DFT results

Compound	Space group	Theory	Longest Pb–X distance (X = first-shell neighbor) [angstrom]
Nb5Pb	Cmmm	DFT-r2SCAN	3.497